Simulation summary

r²SCAN predicts that Fe10Mo2Tb (No. 71) has a modulus of rigidity (G) of 76 GPa and an E of 198 GPa.

r²SCAN predicts that ReCe2N3 (No. 71) has a modulus of rigidity (G) of 96 GPa and an E of 249 GPa.

r²SCAN predicts that Al4Pt6PdY (No. 119) has a modulus of rigidity (G) of 55 GPa and an E of 151 GPa.

r2SCAN+U predicts that Sc6FeCu5O13 (No. 187) has a modulus of rigidity (G) of 49 GPa and an E of 132 GPa.

r2SCAN+rVV10 gives PbS2 (No. 164) a modulus of rigidity (G) of 15 GPa and an E of 40 GPa.

r2SCAN+U gives Ru4Co3KO12 (No. 204) a modulus of rigidity (G) of 89 GPa and an E of 235 GPa.

r²SCAN gives YMgO (Cmce) a modulus of rigidity (G) of 23 GPa and an E of 61 GPa.

r²SCAN gives paramelaconite (Cu4O3) a modulus of rigidity (G) of 23 GPa and an E of 66 GPa.